DFT results

Ga₂ScAlO₆ (#146), R3 site ordering, fraction of unlike pairs = 88% / DFT (PBEsol) / enthalpy of formation: -2.62 eV per atom
Fe6PtNi (P4/mmm), +1.5% uniaxial strain along [110] / EAM (force field) (remark: doubtful: it relaxed to a cell whose proportions differ from the given one's by over 8%) / energy relative to the unstrained structure: 0.949 meV atom⁻¹ / σ (uniaxial, tension positive): 1.763 GPa
InGaAl₂S₆ (#164) / DFT (PBEsol) / calculated smallest direct gap: 1.010 eV
Hg₆SeS₂Te₃ (#157), -2.25% equibiaxial strain in (101̄0), other strain components zero / DFT (PBEsol) / average in-plane stress (tensile positive): -2.563 GPa